DFT results

crystal	symmetry	system	method	remark	surface energy per unit area [J m-2]
Pt3Ag5(110) surface	P4/mmm	thickness t = 4.0 Å	BLYP	doubtful: it includes the strain energy of another functional's geometry	0.9
Pd3CuZn(001) surface	Cmcm	thickness t = 4.0 Å	HISS	doubtful: it includes the strain energy of another functional's geometry	1.5
Pd5Ag3	Fmmm	(110) surface, 6.8 Å film	GGA-PBEsol	-	1.4
AuCd-type MoPt(110) surface	-	thickness t = 4.6 Å	rMS-RPBEl	doubtful: it includes the strain energy of another functional's geometry	2.7